Calculated properties

rev-vdW-DF2 run on orthorhombic LiInHf2O6 (space group Pmm2), pressure: 3 GPa finished: electron effective mass m* = 0.51 m_0
MACE-MPA-0 (machine-learned potential) run on rhombohedral Mg4CdS5 (space group R3m) finished: C44 = 15.84 GPa, νH = 0.351, isotropic aggregate VP = 5.564 km/s, polycrystalline shear wave velocity = 2.662 km/s, Debye characteristic temperature from elastic data = 309.8 K